First-principles data

crystal & space group & method & incompressibility [GPa] \\
\hline
ordered Sn$_{0.5}$Si$_{0.5}$O$_2$ & Cmmm & DFT (LDA) & 262 \\